First-principles data

With HSE06@PBE, we obtain for SnHfSi2O8 in No. 119 (-1.5% strain applied along the [001] axis) a calculated band gap of 4.85 eV.

With PBEsol, we obtain for SnMnSr2O6 in No. 123 (remark: not the ground state) a largest spin moment on one atom of 2.656 μB.

With PBE, we obtain for NaSnHBr2 in P4/mmm a density of 3.553 g/cm³, a mean distance to the nearest neighbour of 2.709 Å, a lattice constant a of 5.897 Å, a lattice constant c of 4.067 Å and a mean distance from the H site to its 2 nearest neighbours of 2.033 Å.

Calculations on Sc2Ge2Te5 in P-3m1 with GLLB-SC yield a hole mass (harmonic mean over directions) of 0.557 m_e.

Calculations on ZnCd2SeTe2 in No. 156 ((0001) in-plane biaxial strain of +0.75%) with PBEsol yield a calculated band gap of 0.37 eV.

With PBEsol, we obtain for C14 Fe2Sc ((0001) in-plane biaxial strain of +2%) a density of states within about 0.4 eV of the Fermi level of 0.948 states/eV per atom, a spin polarisation near the Fermi level of 5.65 %, a largest spin moment on one atom of 1.612 μB, an energy relative to the unstrained cell of 8.743 meV/atom and a mean in-plane stress, positive in tension of 5.270 GPa.

Calculations on GeSi5N8 in No. 6 ((010) in-plane biaxial strain of +2.4%) with RPBE yield a calculated smallest direct gap of 4.035 eV.

With PET-OMat-S+D3(BJ) (machine-learned potential), we obtain for Ba2ZrTiO6 in Fm-3m (+1% uniaxial strain along [110]) a volume of 13.9 Å³ per atom.

Calculations on Pb3Si3C4Ge2 in No. 156 (at 20 GPa) with PBE yield a lattice constant a of 3.222 Å, a lattice constant c of 20.16 Å, a density of 8.238 g/cm³, a mean distance to the nearest neighbour of 2.080 Å and a mean distance from the Pb site to its first shell of neighbours of 2.696 Å.

Calculations on Mg5SSe4 in No. 160 with PBEsol yield a volume of 25.4 Å³ per atom.

With r2SCAN, we obtain for Ta3AgO8 in No. 59 a mean electron mass of 1.11 electron masses.

With TPSS, we obtain for Ti2Sn in P63/mmc (+0.5% biaxial strain in the (0001) plane) (remark: doubtful) a density of states within about 0.2 eV of the Fermi level of 0.576 states/eV per atom.